Calculated properties

We ran r²SCAN+rVV10 on O3 on clean MgO(100) (not dissociated, surface concentration 0.71E14 cm-2) (remark: the gap nearly closes, so it's sensitive to the cell and method) and found that its shortest O(adsorbate)-Mg(surface) bond length is 2.16 Å and its largest change in O-O bond length on adsorption is 0.032 Å.